Computed values

Calculations on the 14 non-hydroxyl O atoms (those within 4 Å of the defect) at an O vacancy holding two H (charge +2; as one H on metal and a hydroxyl; the missing O was bonded to 4 In; nearest metals In at 2.3 Å, In at 2.3 Å, In at 2.3 Å, In at 2.6 Å and Ga at 3.6 Å) in InGaZnO4 in a low-density amorphous state at 5.53 g/cm³ with r2SCAN meta-GGA (remark: not checked against measurements; a learned potential made the glass; without the cell's charged background, about 0.2 eV higher per unit of positive charge) yield an average initial-state O 1s core-level binding energy shift relative to the same atoms in the defect-free structure of 0.29 eV.

Calculations on the 12 O atoms (those within 4 Å of the defect) at an O vacancy (charge +2; the missing O was bonded to 3 Ga; nearest metals Ga at 2.0 Å, Ga at 2.1 Å, Ga at 2.2 Å, Zn at 2.7 Å and Zn at 3.1 Å) in non-crystalline In–Ga–Zn oxide with [In]:[Ga]:[Zn] = 1:2:1 with r2SCAN meta-GGA (remark: not checked against measurements; a learned potential made the glass; without the cell's charged background, about 0.2 eV higher per unit of positive charge) yield an average initial-state O 1s core-level binding energy shift relative to the same atoms in the defect-free structure of 0.03 eV.

Calculations on the 12 O atoms (those within 4 Å of the defect) at an O vacancy (charge +2; the missing O was bonded to 2 Ga and 1 Zn; nearest metals Ga at 1.9 Å, Ga at 2.0 Å, Zn at 2.2 Å, Zn at 3.1 Å and Ga at 3.2 Å) in amorphous Ga-Zn mixed oxide with a molar Ga-to-Zn ratio of 1:1 with r2SCAN meta-GGA (remark: not checked against measurements; a learned potential made the glass; without the cell's charged background, about 0.2 eV higher per unit of positive charge) yield an average initial-state O 1s core-level binding energy shift relative to the same atoms in the defect-free structure of 0.38 eV.

Calculations on the 13 non-hydroxyl O atoms (those within 4 Å of the defect) at interstitial H (charge -1; as a hydroxyl; nearest metals Ga at 2.5 Å, Ga at 2.5 Å, Zn at 2.9 Å, Ga at 3.0 Å and Ga at 3.2 Å) in amorphous Ga-Zn oxide (Ga:Zn = 2:1) with r2SCAN meta-GGA (remark: not checked against measurements; a learned potential made the glass; metals trap two of the electrons, and in HSE06 such forms are almost never as stable as charge +1; includes a lasting rearrangement of the glass; without the cell's charged background, about 0.2 eV higher per unit of positive charge) yield an average initial-state O 1s core-level binding energy shift relative to the same atoms in the defect-free structure of -0.13 eV.

With r2SCAN meta-GGA, we obtain for the 10 non-hydroxyl O atoms (those within 4 Å of the defect) at interstitial H (charge +1; as a hydroxyl; nearest metals Zn at 2.3 Å, In at 2.6 Å, Ga at 2.7 Å, In at 2.7 Å and In at 2.9 Å) in amorphous In-Ga-Zn oxide (In:Ga:Zn = 4:1:1) (remark: not checked against measurements; a learned potential made the glass; includes a lasting rearrangement of the glass; without the cell's charged background, about 0.2 eV higher per unit of positive charge) an average initial-state O 1s core-level binding energy shift relative to the same atoms in the defect-free structure of 0.27 eV.

Calculations on the 10 O atoms (those within 4 Å of the defect) at an O vacancy holding one H (charge -1; as H on metal; the missing O was bonded to 2 In and 1 Ga; nearest metals Ga at 1.8 Å, In at 2.2 Å, In at 2.4 Å, Ga at 3.4 Å and Zn at 3.5 Å) in non-crystalline In–Ga–Zn oxide with [In]:[Ga]:[Zn] = 3:1:2 with r2SCAN meta-GGA (remark: not checked against measurements; a learned potential made the glass; it may ionize in a larger cell; metals trap two of the electrons, and in HSE06 such forms are almost never as stable as charge +1; without the cell's charged background, about 0.2 eV higher per unit of positive charge) yield an average initial-state O 1s core-level binding energy shift relative to the same atoms in the defect-free structure of -0.22 eV.

Calculations on the 12 O atoms (those within 4 Å of the defect) at an O vacancy (charge +2; the missing O was bonded to 4 In; nearest metals In at 2.0 Å, In at 2.4 Å, In at 2.5 Å, In at 2.7 Å and In at 3.2 Å) in glassy In2O3 with r2SCAN meta-GGA (remark: not checked against measurements; a learned potential made the glass; includes a lasting rearrangement of the glass; without the cell's charged background, about 0.2 eV higher per unit of positive charge) yield an average initial-state O 1s core-level binding energy shift relative to the same atoms in the defect-free structure of 0.11 eV.

With r2SCAN meta-GGA, we obtain for the 12 O atoms (those within 4 Å of the defect) at an O vacancy (charge +2; the missing O was bonded to 1 In, 1 Ga and 2 Zn; nearest metals Zn at 1.8 Å, In at 2.3 Å, Zn at 2.5 Å, Zn at 3.0 Å and Ga at 3.1 Å) in amorphous In-Ga-Zn oxide (In:Ga:Zn = 1:1:2) (remark: not checked against measurements; a learned potential made the glass; includes a lasting rearrangement of the glass; without the cell's charged background, about 0.2 eV higher per unit of positive charge) an average initial-state O 1s core-level binding energy shift relative to the same atoms in the defect-free structure of 0.11 eV.

With r2SCAN meta-GGA, we obtain for the 12 O atoms (those within 4 Å of the defect) at an O vacancy (charge 0; the missing O was bonded to 4 Zn; nearest metals Zn at 1.6 Å, Zn at 1.7 Å, Zn at 1.8 Å, Zn at 1.9 Å and Zn at 2.7 Å) in non-crystalline In–Ga–Zn oxide with [In]:[Ga]:[Zn] = 1:3:6 (remark: not checked against measurements; a learned potential made the glass) an average initial-state O 1s core-level binding energy shift relative to the same atoms in the defect-free structure of 0.04 eV.